Calculated properties

DFT (LDA) predicts that a substitutional S impurity at the P site in Y2PCl3 (space group P4/mmm) (1 in 4) (remark: doubtful: it includes the strain energy of another functional's geometry) has a substitution energy of -2.37 eV.
DFT-PBEsol predicts that the (11-20) surface of PbCdSe2 (space group R-3m) (4.2 Å film) has an ionization energy of 5.09 eV.
DFT-PBEsol predicts that a substitutional Mg impurity at the Na site (site 1 of 2) in Na3Ag2Cl5 (space group C2/m) (1 in 9) (remark: doubtful: it includes the strain energy of another functional's geometry) has a substitution energy of 1.44 eV.
DFT-PBEsol gives a neutral O vacancy in TiO2 (space group P6422) (27-atom cell) a calculated widest gap near the Fermi level of 2.706 eV and a calculated gap between filled and empty levels of 0.665 eV. Measurements on undoped TiO2 (anatase, I41/amd) find a band gap of 3.2 eV.
DFT-PBEsol gives the (100) surface of perovskite BaZrS3 (space group Pnma) (10.6 Å film) an electron affinity of 4.88 eV.
DFT-PBE predicts that the (010) face of Rh2O3(II)-type In2O3 (8.4 Å film) has an ionization energy of 6.31 eV. In experiments on In2O3 (Ia-3), the ionisation energy is 8.15 eV.
DFT-PBE gives a substitutional B impurity at the C site in Ge7C (space group P-3m1) (25% B) a density of states within about 0.4 eV of the Fermi level of 0.141 states/eV per atom.
rev-vdW-DF2 predicts that a neutral Se vacancy (next to 3 W) in NbWSe4 (space group P-6m2) (24-atom cell, from the pure elements) (remark: doubtful: it includes the strain energy of another functional's geometry) has a formation energy of 3.71 eV.
DFT-PBEsol gives the (010) face of Ta2O5 (space group Cmmm) (6.5 Å film) a mean distance to the nearest neighbour of 1.927 Å, a distance between the film's outermost nuclei of 4.523 Å and a shortest distance between two atoms of 1.879 Å.
DFT-PBEsol predicts that Ag2GaSn (space group P-6m2) has a density of states within about 0.2 eV of the Fermi level of 0.371 states/eV per atom.
DFT-PBE predicts that the (010) face of InBr (space group Cmcm) (12.1 Å film) has an electron affinity of 3.07 eV.
DFT-PBE predicts that the (110) face of chalcopyrite LiInTe2 (11.5 Å film) has a surface energy of 0.28 J/m2.
vdW-DF-C09 gives AuBiAsCl (space group R3m) a density of states within about 0.2 eV of the Fermi level of 0.662 states/eV per atom and a mean Fermi velocity of 4.496 10⁵ m/s.
PBE+D3(BJ) gives a sheet of 2H-LaBr2 (space group P63/mmc) (4 layers) a mean distance to the nearest neighbour of 3.034 Å, a height between the outermost atoms of 24.52 Å and a mean spacing of the layers of 6.890 Å.
PET-OMat-S (machine-learned potential) gives a neutral Ge vacancy (next to 2 Ge and 2 Si) in ordered Si0.5Ge0.5 (space group I-4m2) (under -0.8% of biaxial strain in the (001) plane, 30-atom cell, Ge-rich) a formation energy of 2.46 eV.
DFT-PBEsol gives a neutral O vacancy (4-fold site) in NbZrO4 (space group P-4m2) (under -2.4% of biaxial strain in the (001) plane, 24-atom cell) (remark: doubtful) a density of states within about 0.4 eV of the Fermi level of 0.354 states/eV per atom.
DFT-PBE predicts that the (001) face of PtCu2 (space group I4/mmm) (19.6 Å film) has a density of states within about 0.2 eV of the Fermi level of 0.396 states/eV per atom.
CHGNet 0.3.0+D3(BJ) (machine-learned potential) predicts that the (110) face of cubic ZnSe (11.9 Å film) has a surface energy of 0.51 J/m2. When the (110) surface of ZnSe (F-43m) is measured, the surface energy is 0.6 J/m² ((110) face, fracture energy, fracture experiments).
DFT-PBEsol predicts that the (0001) face of InAu3O2 (space group R-3m) (13.5 Å film) has a mean distance to the nearest neighbour of 2.080 Å, a distance between the film's outermost nuclei of 11.44 Å and a shortest distance between two atoms of 2.011 Å.
optB88-vdW gives ordered SnS0.5Se0.5Te (space group P3m1) a density of states within about 0.4 eV of the Fermi level of 0.382 states/eV per atom.
MS2 predicts that a neutral Cd vacancy in Cd2ZnS2Se (space group I-4m2) (30-atom cell, from the pure elements) (remark: doubtful: it includes the strain energy of another functional's geometry) has a formation energy of 3.04 eV.
PET-MAD-S 1.6 (machine-learned potential) gives the (001) face of Ti3CN2 (space group Immm) (18.2 Å film) a surface energy of 3.01 J/m2.
DFT-PBE gives Ti substituting for Ta in Ta2Nb3N5 (space group P-6m2) (1 in 8) (remark: doubtful) a density of states within about 0.4 eV of the Fermi level of 0.163 states/eV per atom.
DFT-PBEsol predicts that Sb substituting for Ru in RuO2 (space group P42/mnm) (1 in 8) (remark: doubtful) has a substitution energy of -0.67 eV.